Simulation summary

compound & system & theory & remark & ε⊥(0) relative to c at fixed strain & κ33 (static, fixed strain) \\
\hline
Be-doped wurtzite ZnO with Be on 8.33% of cation sites & fully relaxed, single Zn44Be4O48 SQS & r2SCAN meta-GGA & not checked against measurements & 8.72 & 9.59 \\